We ran r2SCAN shifted to the HSE06 gap on orthorhombic MgLiN and found that its zero-frequency electronic refractive index is 2.08, its electronic dielectric constant is 4.32, its n(589 nm) is 2.16, its double refraction at long wavelengths is 0.050, its optical birefringence at 589 nm is 0.059 and its Abbe no. is 18.